DFT results

formula; symmetry; system; theory; average isomer shift relative to CaSnO3 or SnO2 [mm/s]
monoclinic SrCuSn4; P21/m, no. 11; 119Sn Mössbauer spectroscopy; r2SCAN; 2.40
Ca2PtAu3Sn4; P-4m2; 119Sn Mössbauer spectrum; r2SCAN; 1.92
tetragonal Hf4NbSn3; I4/mcm, no. 140; 119Sn Mössbauer spectroscopy; r2SCAN; 1.56
monoclinic Ca3Cu2Sn3; C2/m, no. 12; 119Sn Mössbauer spectroscopy; r2SCAN; 2.04